indium zinc oxide (amorphous, 5 In per 1 Zn), O atom (neighbours Zn at 1.92 Å (which has 4 O), In at 2.12 Å (5 O), In at 2.20 Å (6 O)), pristine, quenched model 3, 1 eV broadening, energies calibrated against the measured ZnO peak by r2SCAN with a full core hole (remark: such values missed their lab check; a learned potential made the glass) => O K-edge XANES onset energy at σ = 0.25 Mb 530.93 eV, center of gravity of the O K-edge absorption from 528 to 548 eV 538.53 eV, 1st peak energy in O K-XANES (of 2 peaks) 532.7 eV, hν at the 2nd of 2 O K-edge absorption maxima 536.0 eV
indium gallium oxide (amorphous, 2 In per 1 Ga), mean spectrum of 8 random O atoms, pristine, quenched model 2, 1 eV broadening, energies calibrated against the measured ZnO peak by r2SCAN with half a core hole (remark: such values missed their lab check; a learned potential made the glass) => O K-edge XANES onset energy at σ = 0.25 Mb 531.83 eV, center of gravity of the O K-edge absorption from 528 to 548 eV 538.75 eV, 1st peak energy in O K-XANES (of 2 peaks) 534.5 eV, hν at the 2nd of 2 O K-edge absorption maxima 538.5 eV
indium zinc oxide (amorphous, 1 In per 3 Zn), O atom (of those within 4 Å) whose 1s level changes most at an O vacancy (charge 0) by LAK with a full core hole on r2SCAN geometries (remark: such values missed their lab check; a learned potential made the glass; most sites may ionize in a larger cell; some sites aren't minima in HSE06; some sites include a lasting rearrangement of the glass) => photon energy at which the O K-edge absorption cross-section rises to 0.25 Mb (mean of 27 sites, 1 eV broadening, calibrated on the experimental ZnO peak) 531.54 eV, min E_onset of the O K edge (27 sites, σ_abs = 0.25 Mb, broadening 1 eV, aligned to exp. ZnO peak) 530.52 eV, highest site-resolved O K-edge NEXAFS onset (27 sites, threshold of 0.25 Mb, spectra broadened by 1 eV and calibrated to the experimental peak of ZnO) 532.33 eV, 1σ spread in the O K-edge onset energy across 27 sites 0.37 eV, O K-edge absorption onset averaged over the 3 sites bonded to 2 In and 2 Zn (0.25 Mb threshold, 1 eV broadening, calibrated to the measured ZnO peak) 531.63 eV, O K-edge absorption onset averaged over the 4 sites bonded to 3 In and 1 Zn (0.25 Mb threshold, 1 eV broadening, calibrated to the measured ZnO peak) 531.24 eV
a-InGaZnO4 cooled at a rate of 3 × 10¹² K/s, random O atom, pristine by r2SCAN with half a core hole (remark: such values missed their lab check; a learned potential made the glass) => O K-edge absorption onset averaged over the 7 sites bonded to 1 In and 2 Ga (0.25 Mb threshold, 1 eV broadening, calibrated to the measured ZnO peak) 532.40 eV, site-averaged O K-edge XANES onset energy (8 sites with 1 In, 1 Ga, and 1 Zn nearest neighbors, 0.25 Mb cross-section criterion, 1 eV broadening, energy scale aligned with the measured ZnO peak) 531.94 eV, site-averaged O K-edge XANES onset energy (4 sites with 1 In, 1 Ga, and 2 Zn nearest neighbors, 0.25 Mb cross-section criterion, 1 eV broadening, energy scale aligned with the measured ZnO peak) 532.37 eV, O K-edge absorption onset averaged over the 3 sites bonded to 1 In and 3 Zn (0.25 Mb threshold, 1 eV broadening, calibrated to the measured ZnO peak) 531.90 eV, normalized first moment of the O K-edge absorption spectrum over 528–548 eV (1 eV broadening, calibrated to the measured ZnO peak, 64-site average) 538.85 eV, O K-edge XANES centroid energy (min. of 64 sites, range 528–548 eV, broadening 1 eV, calibrated to the expt. ZnO peak) 537.80 eV
indium zinc oxide (amorphous, 1 In per 5 Zn), O atom (neighbours Zn at 1.97 Å (which has 4 O), Zn at 1.98 Å (4 O), Zn at 1.99 Å (4 O), In at 2.10 Å (5 O); 3.58 Å from the defect) at an O vacancy (charge +2; the missing O was bonded to 1 In and 2 Zn; nearest metals In at 2.1 Å, Zn at 2.3 Å, Zn at 2.4 Å, Zn at 3.1 Å and Zn at 3.1 Å), broadening width 1 eV, energies corrected to reproduce the experimental peak in ZnO by LAK with a full core hole on r2SCAN geometries (remark: such values missed their lab check; a learned potential made the glass) => O K-edge XANES onset energy at σ = 0.25 Mb 531.89 eV, center of gravity of the O K-edge absorption from 528 to 548 eV 538.65 eV, 1st peak energy in O K-XANES (of 2 peaks) 534.0 eV, hν at the 2nd of 2 O K-edge absorption maxima 537.8 eV
indium zinc oxide (amorphous, 1 In per 2 Zn), O atom (neighbours Zn at 1.98 Å (which has 4 O), Zn at 2.03 Å (4 O), In at 2.20 Å (5 O), In at 2.24 Å (6 O)), pristine, quenched model 6, 1 eV broadening, energies calibrated against the measured ZnO peak by r2SCAN with half a core hole (remark: such values missed their lab check; a learned potential made the glass) => O K-edge XANES onset energy at σ = 0.25 Mb 531.69 eV, center of gravity of the O K-edge absorption from 528 to 548 eV 538.39 eV, 1st peak energy in O K-XANES (of 4 peaks) 533.7 eV, hν at the 2nd of 4 O K-edge absorption maxima 537.1 eV, oxygen K-edge NEXAFS peak position (3rd peak out of 4) 540.9 eV, O K-edge XAS peak position (4th of 4 peaks) 546.3 eV
gallium zinc oxide (amorphous, 1 Ga per 2 Zn), O atom (neighbours Ga at 1.88 Å (which has 4 O), Ga at 1.88 Å (4 O), Zn at 1.95 Å (4 O)), pristine, quenched model 5, 1 eV broadening, energies calibrated against the measured ZnO peak by LAK with a full core hole on r2SCAN geometries (remark: such values missed their lab check; a learned potential made the glass) => O K-edge XANES onset energy at σ = 0.25 Mb 532.49 eV, center of gravity of the O K-edge absorption from 528 to 548 eV 538.74 eV, 1st peak energy in O K-XANES (of 4 peaks) 534.5 eV, hν at the 2nd of 4 O K-edge absorption maxima 537.3 eV, oxygen K-edge NEXAFS peak position (3rd peak out of 4) 538.8 eV, O K-edge XAS peak position (4th of 4 peaks) 542.2 eV
amorphous indium gallium zinc oxide with an atomic ratio of In:Ga:Zn = 1:4:1, O atom (neighbours Ga at 1.80 Å (which has 4 O), Ga at 1.85 Å (4 O), In at 2.31 Å (6 O)), pristine, quenched model 6, 1 eV broadening, energies calibrated against the measured ZnO peak by LAK with a full core hole on r2SCAN geometries (remark: such values missed their lab check; a learned potential made the glass) => O K-edge XANES onset energy at σ = 0.25 Mb 532.27 eV, center of gravity of the O K-edge absorption from 528 to 548 eV 538.43 eV, 1st peak energy in O K-XANES (of 3 peaks) 534.7 eV, hν at the 2nd of 3 O K-edge absorption maxima 537.9 eV, oxygen K-edge NEXAFS peak position (3rd peak out of 3) 542.6 eV
amorphous indium gallium zinc oxide with an atomic ratio of In:Ga:Zn = 4:2:3, O atom (neighbours Ga at 1.93 Å (which has 3 O), Zn at 2.06 Å (5 O), In at 2.11 Å (6 O), In at 2.30 Å (6 O); 3.07 Å from the defect) at an O vacancy (charge 0; the missing O was bonded to 1 In, 1 Ga and 1 Zn; nearest metals Ga at 1.7 Å, Zn at 1.9 Å, In at 2.4 Å, Zn at 3.0 Å and Zn at 3.5 Å), broadening width 1 eV, energies corrected to reproduce the experimental peak in ZnO by r2SCAN with half a core hole (remark: such values missed their lab check; a learned potential made the glass) => O K-edge XANES onset energy at σ = 0.25 Mb 531.87 eV, center of gravity of the O K-edge absorption from 528 to 548 eV 538.73 eV, 1st peak energy in O K-XANES (of 2 peaks) 533.7 eV, hν at the 2nd of 2 O K-edge absorption maxima 538.8 eV
am-In2O3, O atom (neighbours In at 2.13 Å (which has 5 O), In at 2.14 Å (6 O), In at 2.26 Å (5 O)), pristine, quenched model 5, 1 eV broadening, energies calibrated against the measured ZnO peak by LAK with a full core hole on r2SCAN geometries (remark: such values missed their lab check; a learned potential made the glass) => O K-edge XANES onset energy at σ = 0.25 Mb 530.89 eV, center of gravity of the O K-edge absorption from 528 to 548 eV 538.20 eV, 1st peak energy in O K-XANES (of 3 peaks) 532.9 eV, hν at the 2nd of 3 O K-edge absorption maxima 538.5 eV, oxygen K-edge NEXAFS peak position (3rd peak out of 3) 545.7 eV
amorphous In-Ga-Zn oxide (In:Ga:Zn = 2:2:1), hydroxyl's O at interstitial H (charge +1) by LAK with a full core hole on r2SCAN geometries (remark: such values missed their lab check; a learned potential made the glass; some sites include a lasting rearrangement of the glass) => O K-edge absorption onset averaged over the 3 sites bonded to 2 In and 1 Ga (0.25 Mb threshold, 1 eV broadening, calibrated to the measured ZnO peak) 533.90 eV, O K-edge absorption onset averaged over the 4 sites bonded to 2 In and 1 Zn (0.25 Mb threshold, 1 eV broadening, calibrated to the measured ZnO peak) 533.36 eV, onset energy E_onset of the O K absorption edge at 0.25 Mb (average of the 4 sites with a first coordination shell of 3 In, 1 eV broadening, calibrated against the measured ZnO peak) 533.09 eV, O K-edge absorption onset averaged over the 5 sites bonded to 1 In and 1 Ga (0.25 Mb threshold, 1 eV broadening, calibrated to the measured ZnO peak) 533.57 eV, site-averaged O K-edge XANES onset energy (4 sites with 1 In, 1 Ga, and 1 Zn nearest neighbors, 0.25 Mb cross-section criterion, 1 eV broadening, energy scale aligned with the measured ZnO peak) 533.96 eV, O K-edge absorption onset averaged over the 3 sites bonded to 1 In and 1 Zn (0.25 Mb threshold, 1 eV broadening, calibrated to the measured ZnO peak) 533.22 eV
indium gallium oxide (amorphous, 1 In per 2 Ga), O atom (of a hydroxyl; neighbours Ga at 1.93 Å (which has 5 O), In at 2.41 Å (7 O); H at 0.971 Å; 0.97 Å from the defect) at interstitial H (charge +1; as a hydroxyl; nearest metals Ga at 2.3 Å, In at 2.7 Å, Ga at 3.1 Å, In at 3.3 Å and Ga at 3.3 Å), broadening width 1 eV, energies corrected to reproduce the experimental peak in ZnO by r2SCAN with a full core hole (remark: such values missed their lab check; a learned potential made the glass) => O K-edge XANES onset energy at σ = 0.25 Mb 533.71 eV, center of gravity of the O K-edge absorption from 528 to 548 eV 538.96 eV, 1st peak energy in O K-XANES (of 3 peaks) 535.7 eV, hν at the 2nd of 3 O K-edge absorption maxima 538.9 eV, oxygen K-edge NEXAFS peak position (3rd peak out of 3) 546.2 eV
amorphous indium gallium zinc oxide with an atomic ratio of In:Ga:Zn = 1:3:6, O atom (neighbours Zn at 2.04 Å (which has 4 O), Ga at 2.07 Å (5 O), In at 2.17 Å (5 O), In at 2.24 Å (6 O)), pristine, quenched model 6, 1 eV broadening, energies calibrated against the measured ZnO peak by LAK with a full core hole on r2SCAN geometries (remark: such values missed their lab check; a learned potential made the glass) => O K-edge XANES onset energy at σ = 0.25 Mb 531.82 eV, center of gravity of the O K-edge absorption from 528 to 548 eV 538.10 eV, 1st peak energy in O K-XANES (of 3 peaks) 534.1 eV, hν at the 2nd of 3 O K-edge absorption maxima 537.3 eV, oxygen K-edge NEXAFS peak position (3rd peak out of 3) 543.5 eV
am-Ga2O3, O atom (neighbours Ga at 1.85 Å (which has 4 O), Ga at 1.89 Å (5 O), Ga at 1.92 Å (5 O)), pristine, quenched model 6, 1 eV broadening, energies calibrated against the measured ZnO peak by r2SCAN with half a core hole (remark: such values missed their lab check; a learned potential made the glass) => O K-edge XANES onset energy at σ = 0.25 Mb 532.75 eV, center of gravity of the O K-edge absorption from 528 to 548 eV 539.70 eV, 1st peak energy in O K-XANES (of 4 peaks) 534.7 eV, hν at the 2nd of 4 O K-edge absorption maxima 537.0 eV, oxygen K-edge NEXAFS peak position (3rd peak out of 4) 540.7 eV, O K-edge XAS peak position (4th of 4 peaks) 545.7 eV
gallium zinc oxide (amorphous, 1 Ga per 5 Zn), O atom (neighbours Ga at 1.89 Å (which has 4 O), Zn at 1.96 Å (4 O), Zn at 2.08 Å (5 O), Zn at 2.23 Å (4 O)), pristine, quenched model 3, 1 eV broadening, energies calibrated against the measured ZnO peak by r2SCAN with half a core hole (remark: such values missed their lab check; a learned potential made the glass) => O K-edge XANES onset energy at σ = 0.25 Mb 532.38 eV, center of gravity of the O K-edge absorption from 528 to 548 eV 538.61 eV, 1st peak energy in O K-XANES (of 4 peaks) 535.5 eV, hν at the 2nd of 4 O K-edge absorption maxima 536.8 eV, oxygen K-edge NEXAFS peak position (3rd peak out of 4) 541.7 eV, O K-edge XAS peak position (4th of 4 peaks) 544.8 eV
amorphous In-Ga-Zn oxide (In:Ga:Zn = 3:2:1), O atom (neighbours Zn at 1.99 Å (which has 4 O), In at 2.16 Å (5 O), In at 2.17 Å (6 O), In at 2.46 Å (3 O); 2.4 Å from the defect) at an O vacancy (charge 0; the missing O was bonded to 3 In and 1 Ga; nearest metals In at 1.4 Å, Ga at 2.1 Å, In at 2.3 Å, In at 2.6 Å and Zn at 3.3 Å), 1 eV broadening, energy scale calibrated to ZnO's measured peak by r2SCAN with a full core hole (remark: such values missed their lab check; a learned potential made the glass; it may ionize in a larger cell) => O K-edge XANES onset energy at σ = 0.25 Mb 531.31 eV, center of gravity of the O K-edge absorption from 528 to 548 eV 538.04 eV, position of the only O K-edge absorption peak 533.5 eV